Calculated properties

Formula & Symmetry & System & observed & Theory & ΔE_f [eV/atom] \\
\hline
RbBrCl2 & P4/mmm & - & RbBrCl2 (phase not stated): formation enthalpy = -116.2 kcal/mol, or -1.26 eV/atom (298 K) & DFT-r2SCAN & -1.19 \\
Na₄NbS₂F₃ & No. 160 & - & - & HSE06+D3 & -2.34 \\
Cs₂CuAuBr₆ & No. 123 & - & - & r²SCAN+rVV10 & -1.07 \\
WC-type RuB & - & - & - & DFT-r2SCAN & -0.36 \\
Mo2SeI2 & P1 & no spin & - & DFT-r2SCAN & -0.51 \\
Sr₄Cu₅ & No. 10 & no spin & - & DFT-r2SCAN & -0.01 \\
Sn₂SbSe₂I₃ & No. 63 & - & - & r²SCAN+rVV10 & -0.36 \\
RbCoO₃ & No. 194 & - & - & DFT-r2SCAN & -1.19 \\
NbSbO4 & Cc & - & - & DFT-r2SCAN & -2.30 \\
NaRhGe & No. 121 & - & - & DFT-r2SCAN & -0.44 \\
Na₂IrSi₃ & No. 194 & - & - & DFT-PBE & -0.24 \\
DyGa₃Ge₃ & No. 146 & - & - & DFT-r2SCAN & -0.31 \\
Gd₂Mn₂I & No. 187 & - & - & r²SCAN+rVV10 & -0.42 \\
ordered Cs₀.₅Rb₀.₅At & No. 141 & - & - & DFT-r2SCAN & -1.56 \\
Cs₂NiI₆ & No. 225 & - & - & r²SCAN+rVV10 & -0.85 \\
Mg₂In₂Te₅ & No. 5 & - & - & DFT-PBE & -0.56 \\
Sr₂ErRuO₆ & No. 14 & - & - & DFT-r2SCAN & -2.77 \\
TlFeO₂ & No. 155 & - & - & r²SCAN+U & -1.35 \\
BaLaTi₂O₆ & No. 225 & - & - & r²SCAN+U & -3.47 \\
HfBeSi & P63/mmc & - & - & DFT-PBE & -0.65 \\
Cs₂MoO₃(SeO₃) & No. 62 & - & - & r²SCAN+U & -1.79 \\
CsSrTaO4 & P212121 & - & - & DFT-r2SCAN & -2.91 \\
MnFeO2 & I-42d & - & - & r²SCAN+U & -1.66 \\
Si₂BON₃ & No. 11 & - & - & DFT-r2SCAN & -1.52 \\
NaF₂ & No. 12 & - & - & r²SCAN+rVV10 & -2.00 \\
lambda-EuBO₃ & - & - & - & DFT-r2SCAN & -2.98 \\
LuOF & No. 216 & - & - & DFT-r2SCAN & -4.08 \\
CsScTi₂O₆ & No. 12 & - & - & r²SCAN+rVV10 & -3.36 \\
KLi₂GdAs₂ & No. 164 & - & - & DFT-r2SCAN & -1.06 \\
Cm3Pd2Ga5Al4 & Immm & - & - & DFT-r2SCAN & -0.66 \\
Mg2CdZn2Te5 & I-4m2 & - & - & HSEsol & -0.73 \\
CuCl₂ & No. 122 & - & CuCl2 (C2/m): formation enthalpy = -52 kcal/mol (298 K) & DFT-r2SCAN & -0.66 \\